First-principles data

Within r²SCAN, PtTiGe in P4/nmm (+1.5% biaxial strain parallel to (001)) is found to have a density of states within about 0.2 eV of the Fermi level of 0.314 states/eV per atom, an energy relative to the unstrained cell of 5.140 meV/atom and a mean in-plane stress, positive in tension of 3.076 GPa. Within PBEsol, CoMo5Ti2 in Pmmm is found to have a density of states within about 0.2 eV of the Fermi level of 0.784 states/eV per atom, a spin polarisation near the Fermi level of 10.60 %, a shear modulus (Hill average) of 90.29 GPa, a Young's modulus (Hill average) of 239.6 GPa, a largest spin moment on one atom of 0.852 μB and a Poisson's ratio (Hill average) of 0.327. Within PBEsol, Co3ScB2 in P6/mmm ([11-20], [0001] shear strain component = +1.5%) is found to have a density of states within about 0.2 eV of the Fermi level of 0.521 states/eV per atom, an energy relative to the unstrained cell of 1.127 meV/atom and a shear stress of 2.409 GPa. Within PBEsol, CaCoNiGe2 in I-4m2 is found to have a density of states within about 0.2 eV of the Fermi level of 0.651 states/eV per atom, a spin polarisation near the Fermi level of 2.56 %, a largest spin moment on one atom of 0.552 μB, a magnetocrystalline anisotropy (positive for an easy axis) of 0.001 meV/atom, a magnetocrystalline anisotropy per volume (positive for an easy axis) of 0.008 MJ/m³ and an orbital moment of the most magnetic element of 0.042 μB. Within MS-B86bl, PdPtSi in P4/nmm is found to have a density of states within about 0.2 eV of the Fermi level of 0.270 states/eV per atom. CuRuP in F-43m (same cell size and shape as RuPtP) was studied in PBEsol, where its density of states within about 0.2 eV of the Fermi level equals 0.543 states/eV per atom, its mean Fermi velocity equals 5.762 10⁵ m/s, its shear modulus (Hill average) equals 53.39 GPa, its Young's modulus (Hill average) equals 142.9 GPa, its elastic constant C11 equals 212.8 GPa and its elastic constant C12 equals 114.2 GPa. MoCo2Cu in I4/mmm was studied in PBEsol, where its density of states within about 0.2 eV of the Fermi level equals 0.630 states/eV per atom and its mean Fermi velocity equals 3.530 10⁵ m/s. Within PBEsol, Ga6CoBa in P4/mmm is found to have a density of states within about 0.2 eV of the Fermi level of 0.444 states/eV per atom.